Calculated properties

Mg4Zn3O7 in R-3m, point defect Au(Zn) (site 2 of 2), with 11.1% gold by DFT-PBEsol => lattice constant a 3.009 Å, lattice constant c 52.14 Å, mean distance from the doped site to its 6 nearest neighbours 2.340 Å, change in volume per atom 2.342 %
TiGeSi2O8 in Pm, point defect Al(Ge), site fraction 1/4 by DFT-r2SCAN => lattice constant a 4.336 Å, lattice constant b 2.784 Å, lattice constant c 8.761 Å, mean distance from the doped site to its 6 nearest neighbours 1.883 Å, change in volume per atom -0.197 %
PtAu2Zn in P4mm, point defect Cu(Zn), site fraction 1/8 by DFT-r2SCAN => lattice constant a 2.910 Å, lattice constant c 7.476 Å, mean distance from the doped site to its 12 nearest neighbours 2.733 Å, change in volume per atom -0.446 %
RhCo8S8 in I4/mmm, point defect Sn(Co), site fraction 1/16 by DFT-r2SCAN => lattice constant a 7.020 Å, lattice constant c 9.940 Å, mean distance from the doped site to its 4 nearest neighbours 2.500 Å, change in volume per atom 3.748 %
Ti6AuAs2 in P31m by DFT-r2SCAN => lattice constant a 7.027 Å, lattice constant c 3.483 Å
La6Rh2CoAu in R3, point defect Pd(Rh) (next to 1 Au and 6 La), site fraction 1/8 by DFT-r2SCAN => lattice constant a 7.176 Å, lattice constant c 19.97 Å, mean distance from the doped site to its 7 nearest neighbours 3.009 Å, change in volume per atom 0.153 %
FeIr9Rh2 in P4/mmm by DFT-r2SCAN => lattice constant a 3.828 Å, lattice constant c 11.46 Å
Ag2Al2SSe3 in C2, point defect P(S), site fraction 1/4 by DFT-r2SCAN => lattice constant a 12.31 Å, lattice constant b 6.023 Å, lattice constant c 5.818 Å, mean distance from the doped site to its 4 nearest neighbours 2.367 Å, change in volume per atom -0.126 %
ScZr2NbC4 in Imma by DFT-r2SCAN => lattice constant a 6.554 Å, lattice constant b 9.241 Å, lattice constant c 6.549 Å, density 6.168 g/cm³, mean distance to the nearest neighbour 2.308 Å, mean distance from Zr to its 6 nearest neighbours 2.312 Å
wurtzite-stannite Cu2ZnSiSe4, point defect Bi(Si), site fraction 1/4 by DFT-r2SCAN => lattice constant a 7.844 Å, lattice constant b 6.849 Å, lattice constant c 6.529 Å, mean distance from the doped site to its 4 nearest neighbours 2.739 Å, change in volume per atom 3.765 %
MnRh2Al in Fm-3m, point defect Co(Mn), site fraction 1/8 by DFT-PBEsol => lattice constant a 5.952 Å, mean distance from the doped site to its 8 nearest neighbours 2.562 Å, change in volume per atom -0.309 %
MnCo4Ga3 in R-3m, Al substituting for Ga (14-fold site), 1 in 12 by DFT-PBEsol => lattice constant a 4.001 Å, lattice constant c 19.64 Å, mean distance from the doped site to its 14 nearest neighbours 2.611 Å, change in volume per atom -0.090 %
Ca3Ti5SbO12 in Cm, middle pair by DFT-r2SCAN => lattice constant a 9.962 Å, lattice constant b 9.478 Å, lattice constant c 10.19 Å, shortest distance between the two Sb atoms 3.887 Å
Ti4Cu3O12 in Im-3 by DFT-r2SCAN => lattice constant a 7.311 Å
Lu2S2Te in Immm by DFT-r2SCAN => lattice constant a 4.079 Å, lattice constant b 5.255 Å, lattice constant c 13.14 Å
Rb3NbSe3Te in Cmc21 by DFT-HSE06 => lattice constant a 10.84 Å, lattice constant b 13.14 Å, lattice constant c 8.763 Å, density 3.800 g/cm³, mean distance to the nearest neighbour 2.818 Å, mean distance from Nb to its 4 nearest neighbours 2.455 Å